intermetallic Ag$_{12}$CuIn$_3$ in P4/mmm, #123, Vac$_{\mathrm{Ag}}^{×}$ center (site 2 of 5), pure-element reservoirs, 32-atom supercell | PET-OMat-S (machine-learned potential) | formation energy: 0.5 eV
intermetallic V$_7$Ru in I4/mmm, #139 | r2SCAN | volume per atom: 13 Å³/atom
sodium niobium selenide Na$_3$NbSe$_4$ in I$\bar{4}$3m, #217, (001) facet, 7.4-Å-thick slab | PBEsol | γ$_{surf}$: 0.2 J/m^2
Pt2Ni5Ga2 in C2/m | BLYP | density of states within about 0.2 eV of the Fermi energy: 1.087 states/eV per atom
ZrSn2S5Se in Cm, sheet, 1 layer | LDA | cleavage energy E$_{cl}$: 0.2 J/m^2
CoPt4Ni in P4/mmm, (101) surface, 10.5 Å film | r2SCAN | E$_{vac}$ − E$_F$: 4.9 eV
Li6PO5Cl in F-43m, neutral Cl interstitial, 52-atom cell | LDA | calculated maximum bandgap in the neighbourhood of the Fermi energy: 5.103 eV | calculated highest occupied to lowest unoccupied eigenvalue gap: 0.000 eV
CaZnAsCl in R$\bar{3}$m, #166, two-dimensional structure, layer count 1 | r2SCAN+D3(BJ) | electron affinity χ: 3.7 eV